DFT results

LuNbN2 (P63/mmc), neutral V_Nb defect, pure-element reservoirs, 32-atom supercell by hybrid DFT (HSE06) (remark: doubtful: it includes the strain energy of another functional's geometry) → formation energy 5.84 eV